Calculated properties

Crystal; Symmetry; System; Theory; Theoretical energy gap [eV]
SnZnHg4Se4Te2; Cm; at a pressure of 4 GPa; r²SCAN; 0.56
MoSi2-type Zr2Pd; I4/mmm; under +4.5% shear between [110] and [001]; PBEsol+DMFT; 0.00